{"formula": "Nb2VRh", "sg": "P4/mmm", "case": "+1.5% biaxial strain in the (001) plane", "xc": "r²SCAN", "electronic density of states near the Fermi level (within about 0.2 eV) [states/eV per atom]": 0.842, "Fermi-surface average of vF [10⁵ m/s]": 3.107, "elastic strain energy [meV/atom]": 6.936, "average in-plane normal stress (+ tensile, − compressive) [GPa]": 4.679}
{"formula": "Ti2PtNiAl2", "sg": "P-6m2", "xc": "GGA-PBEsol", "electronic density of states near the Fermi level (within about 0.2 eV) [states/eV per atom]": 0.760, "isotropically averaged Drude plasma energy [eV]": 4.577, "Drude plasma frequency for light polarized in the basal plane [eV]": 2.929, "free-carrier plasma energy in the c direction [eV]": 6.760, "direction-averaged resistivity scaling figure of merit (ρ0λ) [10⁻¹⁶ Ω m²]": 9.702, "ρ0λ within the basal plane [10⁻¹⁶ Ω m²]": 20.88}
{"formula": "RhCu2Al4", "sg": "R-3m", "xc": "GGA-PBEsol", "electronic density of states near the Fermi level (within about 0.2 eV) [states/eV per atom]": 0.441, "G_Hill [GPa]": 46.34, "E_VRH [GPa]": 124.2, "elastic stiffness c11 [GPa]": 218.7, "elastic stiffness c12 [GPa]": 110.4, "elastic stiffness c13 [GPa]": 63.91}
{"formula": "GaAl2N2P", "sg": "P3m1, no. 156", "case": "uniaxial [11-20] strain of -2.25%", "xc": "HSE", "electronic density of states near the Fermi level (within about 0.2 eV) [states/eV per atom]": 0.040}
{"formula": "Ru2AuAl3", "sg": "P4/mmm", "case": "on the lattice of Ru2CuAl3", "xc": "rSCAN", "electronic density of states near the Fermi level (within about 0.2 eV) [states/eV per atom]": 0.207}
{"formula": "GePb9", "sg": "R3m, no. 160", "xc": "r²SCAN", "remark": "doubtful", "electronic density of states near the Fermi level (within about 0.2 eV) [states/eV per atom]": 0.270}
{"formula": "LaAuGa2", "sg": "R-3m, no. 166", "xc": "HSE", "electronic density of states near the Fermi level (within about 0.2 eV) [states/eV per atom]": 0.381, "Fermi-surface average of vF [10⁵ m/s]": 6.950}
{"formula": "BaTaRuAs2", "sg": "I-4m2, no. 119", "xc": "HSE", "electronic density of states near the Fermi level (within about 0.2 eV) [states/eV per atom]": 0.387}
{"formula": "In2GaBSb2P2", "sg": "Pmm2, no. 25", "xc": "LAK", "electronic density of states near the Fermi level (within about 0.2 eV) [states/eV per atom]": 0.129}
{"formula": "Ti2PdSi2", "sg": "Immm, no. 71", "xc": "HSE03", "electronic density of states near the Fermi level (within about 0.2 eV) [states/eV per atom]": 0.593}
{"formula": "Ba2SnSbO6", "sg": "Fm-3m, no. 225", "xc": "TPSS", "electronic density of states near the Fermi level (within about 0.2 eV) [states/eV per atom]": 0.084}
{"formula": "RhAl3", "sg": "C2/c, no. 15", "xc": "HISS", "electronic density of states near the Fermi level (within about 0.2 eV) [states/eV per atom]": 0.222}
{"formula": "CoNi3Cu2Sn2", "sg": "Fmmm, no. 69", "case": "external pressure of 6 GPa", "xc": "GGA-PBEsol", "electronic density of states near the Fermi level (within about 0.2 eV) [states/eV per atom]": 0.428}
{"formula": "NbW", "sg": "Fd-3m", "xc": "WC", "electronic density of states near the Fermi level (within about 0.2 eV) [states/eV per atom]": 0.642, "Fermi-surface average of vF [10⁵ m/s]": 7.436}
{"formula": "Cd3Pt4Ga", "sg": "I4/mmm", "xc": "r²SCAN", "electronic density of states near the Fermi level (within about 0.2 eV) [states/eV per atom]": 0.242}
{"formula": "CdZr3N", "sg": "Pmmm", "xc": "r²SCAN", "electronic density of states near the Fermi level (within about 0.2 eV) [states/eV per atom]": 0.568, "isotropically averaged Drude plasma energy [eV]": 3.342, "direction-averaged resistivity scaling figure of merit (ρ0λ) [10⁻¹⁶ Ω m²]": 18.18}
{"formula": "Cu3O", "sg": "P6_322, no. 182", "case": "in the Cu3N lattice", "xc": "r²SCAN", "electronic density of states near the Fermi level (within about 0.2 eV) [states/eV per atom]": 0.169}
{"formula": "Hf2TaCu", "sg": "P4/mmm", "xc": "HSE", "electronic density of states near the Fermi level (within about 0.2 eV) [states/eV per atom]": 0.718, "Fermi-surface average of vF [10⁵ m/s]": 3.973}
{"formula": "Ga2Al3N3P2", "sg": "R3m, no. 160", "case": "external pressure of 5 GPa", "xc": "r²SCAN", "electronic density of states near the Fermi level (within about 0.2 eV) [states/eV per atom]": 0.063}
{"formula": "Ca4Cu3AuGa2", "sg": "Cm, no. 8", "case": "under biaxial strain of +2% in the (001) plane, other dimensions fixed", "xc": "rev-vdW-DF2", "electronic density of states near the Fermi level (within about 0.2 eV) [states/eV per atom]": 0.535}
{"formula": "MoRu2Cu", "sg": "P4/mmm, no. 123", "xc": "mBEEF", "electronic density of states near the Fermi level (within about 0.2 eV) [states/eV per atom]": 0.554, "Fermi-surface average of vF [10⁵ m/s]": 3.852}
{"formula": "calcium magnesium silicide", "sg": "P6_3mc, no. 186", "xc": "r²SCAN", "electronic density of states near the Fermi level (within about 0.2 eV) [states/eV per atom]": 0.044}
{"formula": "germanium ditelluride", "sg": "I4/mmm, no. 139", "xc": "DFT-LDA", "remark": "doubtful", "electronic density of states near the Fermi level (within about 0.2 eV) [states/eV per atom]": 0.440}
{"formula": "ZrTiC2", "sg": "P4/mmm, no. 123", "xc": "r²SCAN", "electronic density of states near the Fermi level (within about 0.2 eV) [states/eV per atom]": 0.136, "isotropically averaged Drude plasma energy [eV]": 3.343, "Drude plasma frequency for light polarized in the basal plane [eV]": 3.312, "free-carrier plasma energy in the c direction [eV]": 3.405, "direction-averaged resistivity scaling figure of merit (ρ0λ) [10⁻¹⁶ Ω m²]": 28.16, "ρ0λ within the basal plane [10⁻¹⁶ Ω m²]": 29.01}